* iron mononitride in #216, double counting: following, kelvin: 600: PBEsol+DMFT at 600 K with no U on the anions minimum of the magnetic-ion character at the VBM and at the CBM (DMFT, 0 if gapless or if the gap is set by a wide band) 0.0 %
* NaTh3PbAs3 in Pm-3m: r²SCAN magnetic moment per atom 0.00 Bohr magnetons per atom
* barium magnesium selenide (BaMgSe2) in #36: r2SCAN+rVV10 formation enthalpy -1.81 eV atom⁻¹
* NbSbS2 in #187: vdW-DF-cx formation enthalpy -0.88 eV atom⁻¹
* GaZr2GeTe2 in #115: r²SCAN ρ 7.36 g/cc, energy relative to competing phases 26 meV/atom, atomization energy per atom 4.62 eV atom⁻¹, density of states at the Fermi energy 0.20 per eV per atom
* calcium yttrium oxide (CaY2O4) in #227: r²SCAN computed band gap Eg 4.80 eV
* Ca4AsCl5 in #164: r2SCAN with independent particles and HSE06's gap high-frequency dielectric constant ε∞ in the independent-particle approximation 3.53, reciprocal dispersive power 11.6, spread in the absorption edge across light polarizations 0.01 eV, photovoltaic efficiency limit for an absorber thickness of 500 nm 3.4 %, abs. coeff. (589 nm) 0.00 per μm
* rubidium osmium phosphide (RbOs2P2) in #139: r²SCAN electrical resistivity at 300 K 19.4 μΩ·cm